Simulation summary

[rev-vdW-DF2//r²SCAN+rVV10] clean (10-10) surface of AlN, reaction GaCl3(g) → GaCl2* + Cl* (dissociative adsorption; GaCl2 goes to the N atom and Cl to the Al atom) at two top atoms that face each other across a trough (bare Al and bare N), lateral cell area of 1.23 nm² (remark: not checked against measurements): adsorption energy before reaction (negative if bound) = -3.64 eV
[harmonic transition-state theory on rev-vdW-DF2] the reaction Ni(CH2CHCH2)(Cp)* → Ni(Cp)* + CH2CHCH2* on Ni-terminated δ-Ni2Si(100) (axes b < a < c) precovered with 1.9 CH2CHCH2 per nm², 1.05 nm² cell (remark: this method missed its lab check on clean surfaces' barriers; the layer rearranges into a higher form than its reference, and a lower one may exist; no saddle was found on the path; may be too fast, as any rise to the separated fragments isn't counted): log10 of the reaction probability per collision from the gas (300 °C, if the layer doesn't block it) = 0.0